DFT results

crystal  system  functional  remark  energy of solution of cubic bixbyite Y₂O₃ with formation of monoclinic HfO₂ [eV per Y]  doping-induced shift of the dopant-side vacuum level relative to the far-side vacuum level [eV]
slab model of the tetragonal HfO₂ (101) surface (P42/nmc, free-standing, 6 cation layers)  indexed on a 3.6 × 3.6 × 5.2 Å cell, 1×2 cell, bare, doped with 2 Y for Hf and 1 O vacancy per 89 Å² cell, dopants in the outermost cation layer  r²SCAN+rVV10  not checked against measurements; the doped film is only metastable  -1.064  -0.15